DFT results

Within G0W0 from r2SCAN, with the vacuum from r2SCAN, an orthorhombic LiCN(011) slab (Pnma, #62) is found to have a quasiparticle ionisation energy (IE) from G_0W_0 of 10.37 eV and a G0W0 electron affinity of 0.15 eV.
a monoclinic Pd₅B(021) slab (P2₁/c, #14) was studied in RPBE, where its E_surf equals 1.21 J/m2.
rhombohedral Ba₂₄Sr₇PrO₃₂ (R3m, #160) was studied in r2SCAN0, where its enthalpy of formation equals -2.76 eV atom⁻¹.
Lu-site Ga (Ga_Lu) in orthorhombic Lu₂Mo₃O₁₂ was studied in the study of a defect (r2SCAN, against HSE06's band edges, with one trapped carrier's self-interaction removed), where its ΔH_f of the defect at E_F = E_VBM + E_g/2 in its most favorable growth limit equals 0.35 eV.
Within HSE, a neutral S vacancy in Sc2SiS (Cmcm) (S-rich) is found to have a ΔE_f of 4.37 eV.
Within r2SCAN, harmonic, monoclinic Ti₃NbC (C2/m, #12) is found to have a softest optical mode frequency at the Γ point (r2SCAN, negative for an unstable mode) of 105 cm⁻¹, an ω_max(Γ) (r2SCAN, no LO-TO splitting) of 641 cm⁻¹, a min. cell-doubling phonon freq. (r2SCAN, imaginary as negative) of 72 cm⁻¹, a max. imag. phonon freq. (r2SCAN, listed as negative, 0 if none) of 0 cm⁻¹, an ω_max (r2SCAN) of 641 cm⁻¹ and a mean phonon wavenumber at the r²SCAN level of 272 cm⁻¹.
a tetragonal Y₂Sc₂O(111) slab (P4/mmm, #123) was studied in r²SCAN, where its E_surf equals 1.20 J/m2.
Within r²SCAN, hexagonal CaCuAs (P6₃/mmc, #194) is found to have an enthalpy of formation of -0.95 eV atom⁻¹.
Within r2SCAN+rVV10, monoclinic CdSnBiAs (Cc, #9) is found to have a net magnetization of 0.00 μB/atom.
Within r²SCAN, Al28C21F (R3) (no spin) is found to have an average volume per atom of 11.4 Å3/atom.
Within HSE06+D3, Cs2Ag2ZrTe4 (C222) is found to have a net magnetization of 0.00 μB/atom.
Within the study of doping limits (r2SCAN, against HSE06's band edges), Cd3SeS2 (Fdd2) is found to have an n-type doping limit below the CBM of -0.946 eV and an E_F − E_V at the p-type doping limit of -0.04 eV.